Relaxed structures from a DFT study of Ti substituting for Al at the coincidence interface of NiAl(110) with N-terminated wurtzite AlN(000-1)

They can include metastable forms and reference structures, such as a clean host or a free molecule. Learned potentials proposed many of the starting structures, and made any amorphous part.

A periodic cell (Al97N44Ni54Ti), relaxed in r2SCAN with the first 38 atoms held:
196
Lattice="0 8.0993 0 -11.4542 0 0 0.2327 -0.3445 24.4566" pbc="T T T"
N -10.831 3.317 20.547
N -6.683 7.758 20.545
N -9.78 0.406 20.621
N -1.451 1.138 20.65
N -4.585 1.871 20.622
N -7.696 2.583 20.568
N -2.509 4.079 20.589
N -5.62 4.825 20.615
N -8.712 5.543 20.612
N -0.382 6.274 20.596
N -3.549 7.023 20.559
Al -2.155 5.847 21.09
Al -3.206 0.655 21.216
Al -6.334 1.389 21.159
Al -9.443 2.183 21.192
Al -1.115 2.923 21.241
Al -10.458 5.036 21.162
Al -5.301 6.611 21.161
Al -0.059 -0.08 21.291
Al -4.247 3.633 21.283
Al -7.349 4.309 21.256
Al -8.4 7.311 21.261
Ni -6.362 7.704 23.45
Ni -9.267 3.592 23.529
Ni -3.523 7.71 23.565
Al -10.706 1.596 23.739
Al -7.821 1.606 23.709
Al -4.938 1.633 23.685
Al -2.098 1.623 23.724
Ni -6.432 3.643 23.675
Ni -0.684 3.629 23.657
Ni -3.584 3.658 23.727
Al -7.819 5.661 23.746
Ni -9.199 7.661 23.707
Ni -0.631 7.693 23.741
Al -10.674 5.668 23.791
Al -4.978 5.652 23.759
Al -2.094 5.662 23.805
Al -10.909 3.974 1.224
Al -8.073 3.975 1.227
Al -8.019 8.031 1.224
Al -5.207 8.044 1.181
Al -2.359 8.038 1.232
Ni -9.475 1.93 1.266
Ni -0.913 1.949 1.295
Ni -6.618 1.979 1.268
Ni -3.778 1.981 1.296
Al -5.208 3.988 1.267
Al -2.333 3.988 1.256
Ni -9.457 6.006 1.325
Ni -6.63 5.993 1.332
Ni -3.793 6.016 1.3
Ni -0.89 6.01 1.302
Al -10.905 8.028 1.267
Ni -6.606 8.038 3.249
Al -10.933 1.961 3.274
Al -8.054 1.958 3.275
Al -5.183 1.962 3.279
Al -2.341 1.964 3.295
Ni -9.495 3.983 3.26
Ni -6.623 3.989 3.308
Ni -3.757 3.988 3.319
Ni -0.909 3.982 3.277
Al -10.928 6.006 3.311
Al -8.056 6.011 3.326
Al -5.189 6.013 3.319
Al -2.334 6.008 3.311
Ni -9.484 8.034 3.29
Ni -3.77 8.037 3.256
Ni -0.921 8.033 3.276
Ni -6.584 1.966 5.247
Al -10.943 -0.061 5.292
Al -8.039 -0.072 5.283
Al -5.176 -0.066 5.307
Al -2.348 -0.059 5.324
Ni -9.525 1.952 5.251
Ni -3.751 1.978 5.315
Ni -0.931 1.964 5.296
Al -10.949 3.991 5.311
Al -8.076 3.989 5.29
Al -5.181 3.989 5.341
Ni -9.525 6.021 5.346
Ni -6.605 5.986 5.339
Ni -3.746 6.003 5.34
Ni -0.912 6.029 5.346
Al -2.317 3.994 5.373
Al -8.039 1.959 7.172
Ni -9.516 -0.069 7.273
Ni -6.592 -0.082 7.305
Ni -0.909 -0.051 7.327
Al -10.969 1.988 7.301
Al -5.199 1.975 7.336
Ni -9.497 3.974 7.284
Ni -6.669 4.013 7.33
Al -8.074 6.026 7.324
Ni -3.742 -0.039 7.378
Al -2.338 1.976 7.406
Ni -3.779 3.993 7.404
Ni -0.886 3.992 7.44
Al -10.919 5.972 7.411
Al -5.179 6.026 7.38
Al -2.322 6.007 7.411
Ni -9.431 1.937 9.075
Al -8.045 0.06 9.245
Ni -6.771 2.084 9.214
Al -10.832 -0.051 9.337
Al -5.261 -0.024 9.361
Ni -10.775 3.949 9.417
Al -2.354 3.937 9.422
Al -8.253 4.01 9.402
Al -5.321 4.039 9.364
Ni -9.434 6.131 9.418
Ni -6.715 6.097 9.384
Ti -2.256 -0.055 9.459
Ni -0.777 1.913 9.457
Ni -3.9 1.971 9.478
Ni -0.821 5.948 9.479
Ni -3.751 6.013 9.492
Al -10.257 2.25 11.188
Ni -3.736 -0.034 11.254
Al -5.767 1.961 11.291
Ni -0.89 3.638 11.264
Ni -4.002 3.854 11.316
Ni -6.834 4.348 11.274
Al -10.74 5.445 11.301
Al -5.217 6.11 11.349
Al -8.083 6.493 11.311
Ni -0.597 7.91 11.292
Al -2.235 5.891 11.423
Al -2.443 1.932 11.527
N -9.533 2.162 12.976
N -8.353 7.253 13.038
N -3.156 0.766 13.122
N -6.26 1.457 13.068
N -0.091 -0.047 13.206
N -1.19 2.893 13.162
N -7.365 4.38 13.186
N -10.497 5.166 13.18
N -5.264 6.583 13.196
N -4.222 3.657 13.278
N -2.163 5.874 13.306
Al -9.782 0.377 13.603
Al -7.737 2.617 13.583
Al -10.871 3.377 13.688
Al -6.636 7.796 13.663
Al -1.392 1.123 13.812
Al -4.553 1.915 13.789
Al -2.506 4.113 13.795
Al -5.625 4.802 13.769
Al -8.733 5.531 13.773
Al -0.416 6.337 13.802
Al -3.524 7.085 13.756
N -9.763 0.386 15.545
N -7.712 2.589 15.54
N -10.822 3.339 15.597
N -8.738 5.547 15.643
N -6.664 7.771 15.578
N -1.446 1.135 15.676
N -4.572 1.865 15.662
N -2.484 4.082 15.691
N -5.618 4.815 15.661
N -0.399 6.286 15.688
N -3.537 7.053 15.656
Al -0.043 -0.049 16.22
Al -6.337 1.423 16.184
Al -9.439 2.136 16.162
Al -1.109 2.897 16.235
Al -4.24 3.635 16.234
Al -7.364 4.34 16.192
Al -10.479 5.091 16.224
Al -2.155 5.849 16.234
Al -5.293 6.582 16.199
Al -8.403 7.315 16.188
Al -3.194 0.696 16.258
N -0.065 -0.022 18.122
N -3.198 0.721 18.144
N -6.329 1.444 18.087
N -9.446 2.163 18.07
N -1.118 2.911 18.121
N -4.252 3.652 18.126
N -7.368 4.374 18.098
N -10.476 5.113 18.118
N -2.158 5.868 18.135
N -5.298 6.599 18.098
N -8.419 7.331 18.088
Al -9.78 0.42 18.714
Al -1.445 1.16 18.736
Al -4.588 1.901 18.71
Al -7.709 2.621 18.671
Al -10.823 3.349 18.668
Al -2.504 4.096 18.694
Al -5.628 4.838 18.703
Al -8.727 5.571 18.699
Al -0.395 6.314 18.689
Al -3.551 7.055 18.671
Al -6.678 7.785 18.659

A periodic cell (Al97N44Ni54Ti), relaxed in r2SCAN with the first 38 atoms held:
196
Lattice="0 8.0993 0 -11.4542 0 0 0.2327 -0.3445 24.4566" pbc="T T T"
N -10.831 3.317 20.547
N -6.683 7.758 20.545
N -9.78 0.406 20.621
N -1.451 1.138 20.65
N -4.585 1.871 20.622
N -7.696 2.583 20.568
N -2.509 4.079 20.589
N -5.62 4.825 20.615
N -8.712 5.543 20.612
N -0.382 6.274 20.596
N -3.549 7.023 20.559
Al -2.155 5.847 21.09
Al -3.206 0.655 21.216
Al -6.334 1.389 21.159
Al -9.443 2.183 21.192
Al -1.115 2.923 21.241
Al -10.458 5.036 21.162
Al -5.301 6.611 21.161
Al -0.059 -0.08 21.291
Al -4.247 3.633 21.283
Al -7.349 4.309 21.256
Al -8.4 7.311 21.261
Ni -6.362 7.704 23.45
Ni -9.267 3.592 23.529
Ni -3.523 7.71 23.565
Al -10.706 1.596 23.739
Al -7.821 1.606 23.709
Al -4.938 1.633 23.685
Al -2.098 1.623 23.724
Ni -6.432 3.643 23.675
Ni -0.684 3.629 23.657
Ni -3.584 3.658 23.727
Al -7.819 5.661 23.746
Ni -9.199 7.661 23.707
Ni -0.631 7.693 23.741
Al -10.674 5.668 23.791
Al -4.978 5.652 23.759
Al -2.094 5.662 23.805
Al -10.912 3.969 1.224
Al -8.074 3.969 1.227
Al -8.021 8.026 1.225
Al -5.207 8.039 1.184
Al -2.358 8.034 1.234
Ni -9.478 1.925 1.269
Ni -0.912 1.946 1.297
Ni -6.619 1.974 1.268
Ni -3.778 1.976 1.297
Al -5.209 3.982 1.268
Al -2.333 3.983 1.258
Ni -9.46 6 1.326
Ni -6.632 5.988 1.334
Ni -3.792 6.011 1.3
Ni -0.89 6.005 1.301
Al -10.908 8.022 1.268
Al -10.939 1.948 3.279
Al -8.057 1.944 3.273
Al -5.183 1.948 3.28
Al -2.339 1.948 3.297
Ni -9.499 3.968 3.257
Ni -6.625 3.977 3.308
Ni -3.756 3.973 3.321
Ni -0.911 3.968 3.281
Al -10.932 5.992 3.315
Al -8.061 5.997 3.327
Al -5.187 5.999 3.319
Al -2.334 5.997 3.312
Ni -9.491 8.021 3.292
Ni -6.609 8.024 3.253
Ni -3.767 8.025 3.259
Ni -0.921 8.021 3.281
Ni -9.529 1.933 5.245
Ni -6.594 1.937 5.243
Ni -0.931 1.943 5.312
Ni -3.745 1.951 5.317
Al -10.95 3.969 5.321
Al -8.08 3.967 5.289
Al -5.184 3.965 5.333
Ni -9.531 5.995 5.345
Ni -6.607 5.967 5.335
Ni -3.743 5.978 5.343
Al -10.949 8.016 5.309
Al -8.052 8.005 5.287
Al -5.173 8.01 5.304
Al -2.34 8.016 5.337
Al -2.32 3.969 5.368
Ni -0.917 6.002 5.353
Al -8.053 1.932 7.174
Ni -9.541 -0.094 7.298
Al -5.202 1.945 7.314
Al -10.961 1.964 7.317
Ni -9.484 3.945 7.29
Ni -6.659 3.982 7.319
Al -8.077 6 7.318
Ni -6.595 7.989 7.297
Ni -3.753 -0.071 7.376
Ni -0.867 -0.088 7.38
Al -2.341 1.933 7.408
Ni -3.788 3.962 7.405
Ni -0.915 3.956 7.436
Al -10.925 5.936 7.424
Al -5.187 5.997 7.371
Al -2.327 5.985 7.41
Ni -9.434 1.907 9.107
Al -8.035 0.036 9.232
Ni -6.742 2.045 9.193
Al -2.271 -0.094 9.37
Al -5.264 -0.048 9.366
Ni -0.804 1.897 9.443
Ni -10.796 3.92 9.416
Al -2.39 3.912 9.417
Al -8.221 3.969 9.388
Al -5.327 4.023 9.369
Ni -9.428 6.08 9.418
Ni -6.707 6.077 9.384
Ti -10.853 -0.1 9.522
Ni -3.935 1.953 9.45
Ni -0.862 5.895 9.489
Ni -3.779 6.004 9.472
Ni -3.696 -0.087 11.208
Al -10.238 2.279 11.215
Al -5.765 1.965 11.288
Ni -0.926 3.59 11.274
Ni -4.004 3.841 11.314
Ni -6.855 4.369 11.279
Al -10.758 5.415 11.296
Al -8.106 6.528 11.305
Ni -0.747 7.929 11.339
Al -2.286 5.852 11.412
Al -5.223 6.115 11.357
Al -2.496 1.888 11.457
N -9.526 2.18 12.997
N -8.353 7.265 13.041
N -3.15 0.769 13.09
N -6.258 1.462 13.064
N -0.089 -0.036 13.183
N -1.164 2.922 13.193
N -7.361 4.384 13.194
N -10.493 5.178 13.173
N -5.269 6.582 13.203
N -4.217 3.666 13.284
N -2.159 5.882 13.295
Al -9.779 0.389 13.601
Al -7.729 2.623 13.593
Al -10.861 3.395 13.709
Al -3.525 7.092 13.743
Al -6.634 7.801 13.663
Al -1.392 1.152 13.793
Al -4.547 1.92 13.778
Al -2.499 4.119 13.795
Al -5.622 4.805 13.776
Al -8.728 5.541 13.769
Al -0.414 6.344 13.795
N -9.766 0.393 15.542
N -7.707 2.593 15.546
N -10.815 3.35 15.611
N -8.736 5.554 15.642
N -3.534 7.06 15.647
N -6.663 7.778 15.578
N -1.443 1.141 15.663
N -4.566 1.867 15.654
N -2.483 4.091 15.693
N -5.617 4.819 15.667
N -0.397 6.296 15.681
Al -0.044 -0.041 16.219
Al -6.33 1.427 16.184
Al -9.435 2.142 16.165
Al -1.106 2.904 16.231
Al -4.236 3.638 16.232
Al -7.363 4.346 16.194
Al -10.475 5.102 16.228
Al -2.154 5.856 16.231
Al -5.289 6.587 16.196
Al -8.402 7.321 16.187
Al -3.189 0.7 16.254
N -0.065 -0.018 18.12
N -3.195 0.724 18.14
N -6.325 1.447 18.087
N -9.444 2.165 18.072
N -1.117 2.913 18.119
N -4.251 3.654 18.125
N -7.368 4.377 18.099
N -10.475 5.119 18.12
N -2.157 5.872 18.133
N -5.295 6.603 18.097
N -8.417 7.335 18.087
Al -9.779 0.423 18.714
Al -1.444 1.164 18.736
Al -4.586 1.904 18.71
Al -7.706 2.624 18.671
Al -10.822 3.353 18.667
Al -2.503 4.099 18.692
Al -5.627 4.84 18.701
Al -8.726 5.575 18.7
Al -0.395 6.318 18.691
Al -3.55 7.058 18.67
Al -6.676 7.788 18.658

A slab (Al97N44Ni54Ti, net moment 2.8 μB), relaxed in r2SCAN with the first 38 atoms held:
196
Lattice="0 8.0993 0 -11.4542 0 0 0 0 35.66" pbc="T T F"
N -9.78 0.406 13.835
N -4.585 1.871 13.835
N -7.696 2.583 13.781
N -10.831 3.317 13.76
N -2.509 4.079 13.802
N -5.62 4.825 13.829
N -8.712 5.543 13.826
N -0.382 6.274 13.809
N -3.549 7.023 13.772
N -6.683 7.758 13.758
N -1.451 1.138 13.863
Al -2.155 5.847 14.304
Al -3.206 0.655 14.429
Al -6.334 1.389 14.372
Al -9.443 2.183 14.405
Al -10.458 5.036 14.375
Al -5.301 6.611 14.374
Al -1.115 2.923 14.454
Al -4.247 3.633 14.496
Al -7.349 4.309 14.469
Al -8.4 7.311 14.474
Al -0.059 8.02 14.504
Ni -9.267 3.592 16.743
Ni -6.362 7.704 16.664
Ni -3.523 7.71 16.779
Al -7.821 1.606 16.923
Al -4.938 1.633 16.898
Al -2.098 1.623 16.938
Ni -6.432 3.643 16.889
Ni -0.684 3.629 16.87
Ni -3.584 3.658 16.941
Ni -9.199 7.661 16.92
Al -10.706 1.596 16.952
Al -10.674 5.668 17.004
Al -7.819 5.661 16.959
Al -4.978 5.652 16.973
Al -2.094 5.662 17.019
Ni -0.631 7.693 16.954
Ti -2.838 2.417 5.419
N -3.179 0.85 6.335
N -1.287 2.886 6.336
N -4.075 3.527 6.306
N -6.352 1.43 6.518
N -10.536 5.106 6.529
N -2.156 5.945 6.538
N -5.239 6.608 6.496
N -0.062 8.085 6.516
N -9.477 2.193 6.575
N -7.333 4.372 6.585
N -8.411 7.313 6.617
Al -9.83 0.428 6.947
Al -7.705 2.559 6.936
Al -10.858 3.373 6.897
Al -5.544 4.876 6.874
Al -8.814 5.521 6.942
Al -0.406 6.343 6.887
Al -3.53 7.068 6.888
Al -6.602 7.771 6.903
Al -1.358 1.06 7.06
Al -4.724 1.858 7.061
Al -2.455 4.293 7.087
N -5.581 4.775 8.822
N -9.762 0.39 8.901
N -1.471 1.151 8.921
N -4.565 1.877 8.919
N -7.71 2.621 8.896
N -10.877 3.32 8.861
N -2.501 4.092 8.937
N -8.723 5.534 8.879
N -0.4 6.295 8.923
N -3.526 7.083 8.88
N -6.674 7.742 8.892
Al -5.272 6.571 9.339
Al -6.347 1.409 9.391
Al -9.459 2.16 9.388
Al -7.341 4.364 9.408
Al -10.497 5.095 9.369
Al -2.147 5.891 9.405
Al -8.406 7.3 9.422
Al -0.057 8.043 9.415
Al -3.201 0.698 9.477
Al -1.13 2.899 9.471
Al -4.242 3.63 9.468
N -6.323 1.44 11.328
N -9.453 2.177 11.326
N -7.353 4.389 11.336
N -10.476 5.114 11.33
N -5.286 6.583 11.304
N -8.423 7.325 11.345
N -3.203 0.724 11.382
N -1.133 2.915 11.366
N -4.254 3.654 11.364
N -2.162 5.869 11.354
N -0.081 8.085 11.357
Al -6.67 7.771 11.831
Al -9.787 0.423 11.895
Al -1.45 1.159 11.932
Al -4.592 1.897 11.906
Al -7.706 2.624 11.85
Al -10.827 3.358 11.858
Al -2.507 4.106 11.89
Al -5.624 4.845 11.902
Al -8.734 5.567 11.886
Al -0.394 6.312 11.858
Al -3.552 7.049 11.851
Ni -9.24 1.586 18.949
Al -10.67 3.628 18.892
Al -7.84 3.628 18.891
Al -4.98 3.64 18.932
Al -2.098 3.641 18.925
Al -10.669 7.685 18.941
Al -7.79 7.687 18.893
Al -4.976 7.699 18.853
Al -2.121 7.695 18.911
Ni -6.389 1.63 18.951
Ni -3.548 1.632 18.979
Ni -0.671 1.609 18.975
Ni -6.404 5.65 19.002
Ni -9.223 5.661 18.995
Ni -3.561 5.671 18.97
Ni -0.651 5.666 18.973
Ni -9.249 3.633 20.929
Ni -0.656 3.636 20.931
Ni -6.388 7.689 20.927
Ni -3.546 7.692 20.929
Al -10.68 1.613 20.965
Al -7.823 1.609 20.965
Al -4.968 1.613 20.968
Al -2.101 1.614 20.976
Ni -6.406 3.638 20.971
Ni -3.535 3.641 20.969
Al -10.68 5.66 20.984
Al -7.826 5.663 20.997
Al -4.966 5.666 20.984
Al -2.096 5.666 20.975
Ni -9.24 7.687 20.976
Ni -0.668 7.692 20.962
Ni -9.258 1.597 22.985
Ni -6.393 1.618 22.973
Ni -3.541 1.619 22.991
Ni -0.652 1.602 22.991
Al -10.678 3.635 22.98
Al -7.843 3.633 22.989
Al -4.974 3.636 22.99
Al -2.074 3.639 22.978
Ni -6.401 5.644 23.005
Ni -9.261 5.672 23.027
Ni -3.533 5.652 22.986
Ni -0.648 5.671 23.003
Al -10.681 7.686 22.995
Al -7.81 7.686 22.999
Al -4.972 7.686 22.983
Al -2.108 7.685 22.981
Al -10.693 1.649 25.041
Al -7.812 1.608 24.99
Al -4.974 1.621 25.028
Al -2.107 1.61 24.969
Ni -9.235 3.632 25.016
Ni -6.434 3.647 25.028
Ni -3.529 3.64 24.976
Ni -0.642 3.636 25.013
Al -7.824 5.672 25.031
Al -4.978 5.671 25.005
Al -2.096 5.676 24.983
Ni -9.259 7.69 25.032
Ni -6.392 7.695 25.049
Ni -3.563 7.694 25.015
Ni -0.636 7.692 25.009
Al -10.671 5.624 25.065
Ni -9.248 1.582 26.935
Ni -3.488 1.613 27.011
Ni -0.743 1.626 26.974
Ni -6.426 1.672 27.029
Al -4.934 3.662 26.962
Al -2.095 3.657 26.961
Ni -9.203 5.717 27.049
Ni -6.421 5.675 27.046
Ni -3.539 5.705 26.965
Ni -0.683 5.685 26.984
Al -2.092 7.702 26.984
Al -7.939 3.574 27.141
Ni -10.621 3.65 27.097
Al -10.646 7.697 27.083
Al -7.82 7.735 27.108
Al -5.022 7.72 27.109
Al -10.765 1.836 28.818
Ni -6.198 3.741 28.886
Ni -3.509 3.714 28.88
Ni -0.832 3.693 28.88
Ni -3.492 7.747 28.89
Ni -0.69 7.741 28.871
Al -4.885 1.681 29.016
Al -10.724 5.525 28.963
Al -7.888 5.437 29.055
Al -4.877 5.724 29.09
Al -2.097 5.733 29.142

A slab (Al97N44Ni54Ti, net moment 6.8 μB), relaxed in r2SCAN with the first 38 atoms held:
196
Lattice="0 8.0993 0 -11.4542 0 0 0 0 35.66" pbc="T T F"
N -9.78 0.406 13.835
N -4.585 1.871 13.835
N -7.696 2.583 13.781
N -10.831 3.317 13.76
N -2.509 4.079 13.802
N -5.62 4.825 13.829
N -8.712 5.543 13.826
N -0.382 6.274 13.809
N -3.549 7.023 13.772
N -6.683 7.758 13.758
N -1.451 1.138 13.863
Al -2.155 5.847 14.304
Al -3.206 0.655 14.429
Al -6.334 1.389 14.372
Al -9.443 2.183 14.405
Al -10.458 5.036 14.375
Al -5.301 6.611 14.374
Al -1.115 2.923 14.454
Al -4.247 3.633 14.496
Al -7.349 4.309 14.469
Al -8.4 7.311 14.474
Al -0.059 8.02 14.504
Ni -9.267 3.592 16.743
Ni -6.362 7.704 16.664
Ni -3.523 7.71 16.779
Al -7.821 1.606 16.923
Al -4.938 1.633 16.898
Al -2.098 1.623 16.938
Ni -6.432 3.643 16.889
Ni -0.684 3.629 16.87
Ni -3.584 3.658 16.941
Ni -9.199 7.661 16.92
Al -10.706 1.596 16.952
Al -10.674 5.668 17.004
Al -7.819 5.661 16.959
Al -4.978 5.652 16.973
Al -2.094 5.662 17.019
Ni -0.631 7.693 16.954
N -6.326 1.444 6.546
N -4.243 3.665 6.54
N -10.491 5.133 6.515
N -0.078 8.073 6.5
N -3.202 0.723 6.624
N -9.449 2.194 6.629
N -1.124 2.918 6.631
N -7.366 4.394 6.619
N -2.156 5.873 6.639
N -5.283 6.605 6.552
N -8.406 7.347 6.626
Al -9.85 0.407 6.948
Al -1.402 1.105 6.947
Al -4.621 1.937 6.921
Al -5.57 4.859 6.919
Al -0.35 6.331 6.904
Al -6.606 7.797 6.928
Al -7.655 2.588 6.962
Al -10.818 3.434 6.965
Al -2.547 4.087 6.974
Al -8.801 5.559 6.952
Al -3.589 7.039 6.976
N -9.772 0.4 8.892
N -1.465 1.147 8.892
N -4.56 1.859 8.894
N -7.714 2.622 8.901
N -10.828 3.327 8.91
N -2.482 4.087 8.911
N -5.63 4.804 8.892
N -8.729 5.556 8.896
N -0.418 6.29 8.902
N -3.518 7.028 8.92
N -6.675 7.759 8.903
Al -3.197 0.696 9.441
Al -6.317 1.422 9.38
Al -9.447 2.153 9.433
Al -1.122 2.892 9.439
Al -4.247 3.627 9.395
Al -7.361 4.376 9.434
Al -10.489 5.109 9.389
Al -2.142 5.844 9.442
Al -5.292 6.57 9.38
Al -8.406 7.315 9.431
Al -0.08 8.052 9.394
N -6.322 1.446 11.326
N -9.449 2.172 11.346
N -4.25 3.654 11.337
N -10.48 5.123 11.338
N -5.29 6.594 11.326
N -8.425 7.332 11.349
N -0.082 8.081 11.344
N -3.198 0.718 11.366
N -1.13 2.911 11.353
N -7.366 4.388 11.355
N -2.156 5.861 11.37
Al -6.671 7.782 11.837
Al -9.792 0.419 11.903
Al -1.453 1.159 11.92
Al -4.584 1.901 11.886
Al -7.701 2.623 11.862
Al -10.831 3.36 11.855
Al -2.51 4.093 11.882
Al -5.62 4.839 11.889
Al -8.735 5.573 11.894
Al -0.396 6.315 11.871
Al -3.549 7.051 11.851
Ni -9.24 1.585 18.946
Ni -6.388 1.629 18.948
Al -10.67 3.628 18.892
Al -7.841 3.628 18.89
Al -4.981 3.64 18.931
Al -2.097 3.641 18.923
Al -10.67 7.684 18.942
Al -7.79 7.686 18.894
Al -4.975 7.698 18.856
Al -2.121 7.694 18.913
Ni -3.548 1.632 18.977
Ni -0.673 1.608 18.974
Ni -6.404 5.649 19.003
Ni -9.224 5.662 18.996
Ni -3.559 5.671 18.974
Ni -0.652 5.666 18.976
Ni -9.248 3.633 20.927
Ni -0.657 3.637 20.929
Ni -6.387 7.688 20.928
Ni -3.542 7.69 20.94
Al -10.68 1.612 20.96
Al -7.822 1.608 20.96
Al -4.969 1.612 20.964
Al -2.101 1.615 20.973
Ni -6.405 3.637 20.97
Ni -3.535 3.642 20.963
Al -10.68 5.66 20.985
Al -7.826 5.663 20.999
Al -4.965 5.667 20.985
Al -2.096 5.664 20.981
Ni -9.241 7.687 20.979
Ni -0.671 7.69 20.969
Ni -9.256 1.597 22.976
Ni -6.391 1.622 22.97
Ni -3.54 1.618 22.975
Ni -0.655 1.602 22.978
Al -10.68 3.636 22.976
Al -7.844 3.634 22.982
Al -4.971 3.637 22.987
Al -2.076 3.64 22.983
Ni -6.394 5.643 23.004
Ni -9.267 5.671 23.031
Ni -3.531 5.651 22.994
Ni -0.65 5.669 23.009
Al -10.682 7.684 22.995
Al -7.809 7.686 22.997
Al -4.972 7.686 22.986
Al -2.108 7.684 23.003
Al -10.678 1.641 25.014
Al -7.814 1.604 24.985
Al -4.983 1.621 25.013
Al -2.111 1.61 24.965
Ni -9.235 3.633 25.013
Ni -6.441 3.647 25.023
Ni -3.538 3.646 24.972
Ni -0.633 3.634 25.011
Al -7.818 5.676 25.015
Al -4.975 5.674 25.02
Al -2.095 5.678 25.011
Ni -9.257 7.685 25.032
Ni -6.394 7.696 25.049
Ni -3.571 7.693 25.047
Ni -0.624 7.687 25.038
Al -10.678 5.626 25.081
Ni -9.254 1.58 26.929
Ni -0.693 1.659 26.936
Ni -3.536 1.628 26.986
Ni -6.431 1.674 27.026
Al -4.955 3.663 26.968
Al -2.104 3.672 26.959
Ni -9.169 5.719 27.017
Ni -6.441 5.662 27.041
Ni -3.569 5.706 27.024
Ni -0.657 5.682 27.049
Ni -10.588 3.668 27.086
Al -10.623 7.698 27.136
Al -7.818 7.741 27.107
Al -5.043 7.72 27.141
Ti -2.085 7.711 27.08
Al -7.948 3.568 27.152
Al -10.733 1.865 28.827
Ni -6.204 3.732 28.893
Ni -3.509 3.682 28.91
Ni -0.819 3.688 28.871
Al -4.938 1.656 29.042
Al -10.633 5.469 28.973
Ni -3.483 7.733 28.983
Ni -0.725 7.73 28.962
Al -7.888 5.439 29.056
Al -4.929 5.722 29.119
Al -2.11 1.676 29.157
Al -2.103 5.686 29.183
